Formula	System	Theory	Remark	log10 of the equilibrium site occupancy (fraction of sites) by the intact molecule at 250 °C, neglecting reactions
bare W(110)	bis(dimethylamino)dimethylsilane adsorbed, 1.13 nm² cell, gas at 10 Pa	transition-state theory on optB88-vdW//r²SCAN+rVV10	not checked against measurements	-1.8
bare C54 TiSi2(001) surface	tetrakis(dimethylamido)hafnium adsorbed on a full inhibitor layer of trimethoxy(propyl)silane (bound by Si(nPr)(OMe)3 → SiC5H13O2* + CH3O*; 1.3 per nm²), 10 Pa gas pressure, 1.57 nm² cell	transition-state theory on rev-vdW-DF2//r²SCAN+rVV10	not checked against measurements; the slab has a lower form; with estimated vibrations	-9.6
amorphous SiO2 with 4.1 OH per nm²	methoxytrimethylsilane adsorbed, 1.45 nm² cell, gas at 10 Pa	transition-state theory on HSE06-D3(BJ)//r²SCAN+rVV10	not checked against measurements; one patch of a glass that a learned potential made; the slab has a lower form	-4.0
monoclinic ZrO2(-111), hydroxylated (4.5 bridging OH per nm²)	tricarbonyl(trimethylenemethane)ruthenium adsorbed on a full inhibitor layer of acetylacetone (enol) (bound by Hacac + OH* → C5H7O2* + H2O; 3.0 per nm²), 10 Pa gas pressure, 1.33 nm² cell	transition-state theory on ωB97M-V//r²SCAN+rVV10	not checked against measurements; with estimated vibrations	-9.4
amorphous Ta2O5 surface bearing 4.7 OH groups per nm²	H2O adsorbed on a full inhibitor layer of bis(dimethylamino)dimethylsilane (bound by SiMe2(NMe2)2 + H* → SiC4H12N* + C2H7N; 3.1 per nm²), 10 Pa gas pressure, 1.27 nm² cell	transition-state theory on r²SCAN+rVV10	this method missed its lab check on layers' densities and losses; one patch of a glass that a learned potential made; the slab has a lower form	-5.2
bare WC(0001), ending in W	HfCl4 adsorbed, 10 Pa gas pressure, 0.88 nm² cell	transition-state theory on optB88-vdW//r²SCAN+rVV10	not checked against measurements; a lower, reacted state exists; the adsorbed molecule has a nearly broken bond	0.0
amorphous Al2O3 surface bearing 7.2 OH groups per nm²	tricarbonyl(trimethylenemethane)ruthenium adsorbed, 10 Pa gas pressure, 1.11 nm² cell	transition-state theory on rev-vdW-DF2//r²SCAN+rVV10	not checked against measurements; one patch of a glass that a learned potential made; the slab has a lower form	-7.9
bare Co(0001) surface	HfCl4 adsorbed on a full inhibitor layer of bis(dimethylamino)dimethylsilane (bound by SiMe2(NMe2)2 → SiC6H17N2* + ½ H2; 0.7 per nm²), 10 Pa gas pressure, 1.47 nm² cell	transition-state theory on optB88-vdW//r²SCAN+rVV10	not checked against measurements; with estimated vibrations	0.0
bare Cu(111) surface	tricarbonyl(trimethylenemethane)ruthenium adsorbed on a full inhibitor layer of aniline (bound by aniline → C6H6N* + ½ H2; 5.4 per nm²), 10 Pa gas pressure, 1.48 nm² cell	transition-state theory on optB88-vdW//r²SCAN+rVV10	not checked against measurements; with estimated vibrations	-10.0
amorphous HfO2 surface bearing 6.7 OH groups per nm²	HfI4 adsorbed on a full inhibitor layer of bis(dimethylamino)dimethylsilane (bound by SiMe2(NMe2)2 + H* → SiC4H12N* + C2H7N; 1.7 per nm²), less one molecule per cell,, 10 Pa gas pressure, 1.19 nm² cell	transition-state theory on r²SCAN+rVV10	not checked against measurements; one patch of a glass that a learned potential made; with estimated vibrations	-3.1
amorphous TiO2 surface bearing 4.1 OH groups per nm²	tetrakis(dimethylamido)hafnium adsorbed on a full inhibitor layer of bis(dimethylamino)dimethylsilane (bound by SiMe2(NMe2)2 + H* → SiC4H12N* + C2H7N; 2.0 per nm²), 10 Pa gas pressure, 1.46 nm² cell	transition-state theory on HSE06-D3(BJ)//r²SCAN+rVV10	not checked against measurements; one patch of a glass that a learned potential made; with estimated vibrations	-6.4
bare Ru(0001) surface	HfI4 adsorbed on a full inhibitor layer of butanethiol (bound by BuSH → C4H9S* + ½ H2; 5.7 per nm²), less one molecule per cell,, 10 Pa gas pressure, 1.57 nm² cell	transition-state theory on r²SCAN+rVV10	not checked against measurements; it binds more strongly between the inhibitors; rates may be too high at low temperature; with estimated vibrations	-8.0